formula  space group  system  method  remark  result
Sc2Co3Ru  P63/mmc  (10-10) surface  r2SCAN meta-GGA  on (10−10), O next to Sc, H to Co and Sc  energy barrier for H2O dissociation from the molecularly adsorbed state (r²SCAN) 0.22 eV; r²SCAN transition state energy for dissociative chemisorption of H2O -0.773 eV
orthorhombic ErMnSi(101)  Pnma  -  r2SCAN meta-GGA  on (101), O next to Er, H to Er and Mn  energy barrier for H2O dissociation from the molecularly adsorbed state (r²SCAN) 0.25 eV; r²SCAN transition state energy for dissociative chemisorption of H2O -0.777 eV
cubic MgCo(111)  Fd-3m  -  r2SCAN meta-GGA  on (111), O next to Mg, H to Co  energy barrier for H2O dissociation from the molecularly adsorbed state (r²SCAN) 0.38 eV; EFS(H2O dissociation, adjacent fragments, r²SCAN) -2.58 eV; r²SCAN transition state energy for dissociative chemisorption of H2O -0.395 eV
Mn11Ge8  Pnma  (001) surface  r2SCAN meta-GGA  on (001), next to Mn  energy barrier for H2O dissociation from the molecularly adsorbed state (r²SCAN) 0.75 eV; EFS(H2O dissociation, adjacent fragments, r²SCAN) -1.09 eV; r²SCAN transition state energy for dissociative chemisorption of H2O -0.077 eV
tetragonal Mg2FeIr5B2(110)  P4/mbm  -  r2SCAN meta-GGA  on (110), O next to Mg, H to Ir  energy barrier for H2O dissociation from the molecularly adsorbed state (r²SCAN) 0.04 eV; EFS(H2O dissociation, adjacent fragments, r²SCAN) -2.06 eV; r²SCAN transition state energy for dissociative chemisorption of H2O -0.934 eV
α′-FeCo(110)  -  -  r2SCAN meta-GGA  on (110), O next to Fe, H to Co and Fe  energy barrier for H2O dissociation from the molecularly adsorbed state (r²SCAN) 0.58 eV; r²SCAN barrier height Eb for dissociative chemisorption of gaseous H2O 0.13 eV; r²SCAN transition state energy for dissociative chemisorption of H2O 0.129 eV